First-principles data

Pd2PtAu9 (space group P4/mmm); r2SCAN meta-GGA; density of states at the Fermi level: 0.33 per eV per atom
FeCoRhPt (space group I-4m2); r2SCAN meta-GGA; density of states at the Fermi level: 0.58 per eV per atom
Ca2Rh4GeAs3 (space group P-4m2); r2SCAN meta-GGA; density of states at the Fermi level: 0.40 per eV per atom
HfTa4Nb3 (space group P4/mmm); r2SCAN meta-GGA; density of states at the Fermi level: 1.38 per eV per atom
FeRu3Ir4 (space group C2/m); r2SCAN meta-GGA; density of states at the Fermi level: 0.88 per eV per atom
Zr3Fe2Pd2As4 (space group Pm); r2SCAN meta-GGA; density of states at the Fermi level: 0.17 per eV per atom
Ag3ZrBr2Cl6 (space group C2/m); r2SCAN+rVV10; density of states at the Fermi level: 0.56 per eV per atom
YHfRu2 (space group P4/mmm); r2SCAN meta-GGA; density of states at the Fermi level: 0.37 per eV per atom
ScHf4Zr4 (space group I4/mmm); r2SCAN meta-GGA; density of states at the Fermi level: 1.39 per eV per atom
Sr2AuP2 (space group C2/m); r2SCAN+rVV10; density of states at the Fermi level: 0.044 per eV per atom
BaSr2LaSe4 (space group P2/m); r2SCAN+rVV10; density of states at the Fermi level: 0.29 per eV per atom
ZrZn2Al5 (space group I4/mmm); r2SCAN meta-GGA; density of states at the Fermi level: 0.41 per eV per atom